[HSE] SrZnAsF, (100) thin film, thickness of about 8 Å, with substitution of the outermost As by Sb: ionization potential (IP) = 3.59 eV
[PET-OMat-S+D3(BJ) (machine-learned potential)] Mg2SiO4 (space group Cmc21), Sc substituting for Mg (4-fold site), 1 in 12: substitution energy = -0.34 eV